Simulation summary

amorphous InGaZnO4 of low density (4.75 g/cm³), O atom (bonded to 1 Ga and 2 Zn; 2.43 Å from the defect) at interstitial H (charge +1; as a hydroxyl; nearest metals Ga at 2.6 Å, In at 2.8 Å, Ga at 2.9 Å, Zn at 3.0 Å and Zn at 3.4 Å)
functional: HSE06 on r2SCAN geometries
remark: such values missed their lab check; a learned potential made the glass
¹⁷O QCC (C_Q): 3.69 MHz